a-InGaZnO4 cooled at a rate of 3 × 10¹² K/s, O atom (neighbours Ga at 1.88 Å (which has 4 O), Zn at 1.93 Å (4 O), Zn at 2.08 Å (4 O), Zn at 2.11 Å (4 O); 2.5 Å from the defect) at an O vacancy (charge +2; the missing O was bonded to 1 In, 1 Ga and 2 Zn; nearest metals Zn at 2.1 Å, In at 2.2 Å, Zn at 2.3 Å, Ga at 2.6 Å and Ga at 3.6 Å) | HSE06 ΔSCF on r²SCAN geometries (remark: not checked against measurements; a learned potential made the glass; includes a lasting rearrangement of the glass; without the cell's charged background, about 0.2 eV higher per unit of positive charge) | O 1s XPS binding energy shift vs. the mean over O atoms in the defect-free film: 0.08 eV
alpha-quartz SiO2, mercury atom occupying a silicon lattice site (Hg_Si), charge -2, atom: O with 1 Si at 1.56 Å and 1 Hg at 2.25 Å, 2.2 Å from the defect | PBEsol ΔSCF on r²SCAN geometries (remark: such values missed their lab check) | O 1s XPS chemical shift relative to the defect-free host: -4.59 eV